H at the asymmetric 52.2° grain boundary (3 -4 0)/(2 -11 10) (Σ75) in bcc Mo, lowest arrangement found, 5.37 solute atoms per nm² by DFT (r2SCAN) (remark: not checked against measurements; a lower structure may exist) → segregation energy from its most stable site in bulk Mo, mean per solute atom (negative if bound) -0.85 eV